DFT results

r2SCAN+rVV10 run on atomic Cl adsorbed on α-cristobalite SiO2(101) with 4.9 Si-H per nm², coverage 0.61 per nm² (remark: not checked against measurements; at best metastable, as a reacted form is lower in r2SCAN+rVV10) finished: energy of adsorption, negative when adsorption is favorable = -0.61 eV, adsorption energy relative to ½ Cl2 = 0.69 eV
ωB97M-V//r2SCAN+rVV10 run on SF6 adsorbed on bare rutile-phase TiO2(110), coverage 0.87 per nm², intact (remark: not checked against measurements; depends on the slab's thickness) finished: energy of adsorption, negative when adsorption is favorable = -0.48 eV
rev-vdW-DF2 run on atomic O adsorbed on bare tetragonal W2N(001), of the β-Mo2N type, coverage 0.68 per nm² (remark: the same calculation in r2SCAN+rVV10 missed its lab check; the surface is metastable, as it has a lower form) finished: energy of adsorption, negative when adsorption is favorable = -6.76 eV, adsorption energy relative to ½ O2 = -3.67 eV
RPBE-D3//r2SCAN+rVV10 run on Hf(NEtMe)4 adsorbed on 4H-SiC(0001), with one OH on each top Si atom, coverage 0.56 per nm², intact (remark: not checked against measurements; an idealized termination) finished: energy of adsorption, negative when adsorption is favorable = -0.72 eV
r2SCAN+rVV10 run on HCOOH/β-Si3N4(0001) with 6.0 NH2 and 6.0 NH per nm², coverage 0.67 per nm², intact (remark: not checked against measurements) finished: energy of adsorption, negative when adsorption is favorable = -0.76 eV
rev-vdW-DF2//r2SCAN+rVV10 run on trifluoroacetylacetone (enol) adsorbed on Si(100)-(2×1), with one OH and one H on each dimer, and every OH on the same side of the row, coverage 0.85 per nm², intact (remark: not checked against measurements; at best metastable, as a reacted form is lower in r2SCAN+rVV10) finished: energy of adsorption, negative when adsorption is favorable = -0.61 eV
optB88-vdW//rev-vdW-DF2 run on SiH4 adsorbed on O-precovered Mo(110) with 8.0 O atoms per nm², 1.12 nm² cell (remark: the same calculation in rev-vdW-DF2 missed its lab check on clean surfaces; the layer rearranges into a higher form than its reference, and a lower one may exist; an adsorbed state may be short-lived; it may split as it lands) finished: Ead (negative = bound) = -1.70 eV, adsorption energy penalty vs. the clean surface (positive = weaker binding) = 0.57 eV
ωB97M-V//r2SCAN+rVV10 run on amorphous Al2O3 with 7.2 F per nm², with adsorbed SiH2Cl2, coverage 0.90 per nm², intact (remark: not checked against measurements; one small patch, and a learned potential made the glass; the surface is metastable, as it has a lower form) finished: energy of adsorption, negative when adsorption is favorable = -0.77 eV